At the ωB97M-V/SMD//B3LYP-D4 with 12 explicit outer waters level, [Mn(C2H3N3)2(H2O)4]²⁺ in aqueous solution (octahedral, sextet, ligand bound by 2 ring N, protonated at ring N ×2; ligand, in any protonation state: 1,2,4-triazole) shows a summed IAO partial charge of the outer waters of 0.46 e. At the LAK on r2SCAN geometries level, a Zn atom (bonded to 4 O; 2.59 Å from the defect) at interstitial H (charge -1; as a hydroxyl; nearest metals Ga at 2.3 Å, Zn at 2.6 Å, In at 2.7 Å, Ga at 2.7 Å and Ga at 3.0 Å) in amorphous In-Ga-Zn oxide (In:Ga:Zn = 3:2:1) (remark: such values missed their lab check; a learned potential made the glass; it may ionize in a larger cell; metals trap two of the electrons, and in HSE06 such forms are almost never as stable as charge +1) shows an electric quadrupole interaction constant C_Q(⁶⁷Zn) of 26.5 MHz.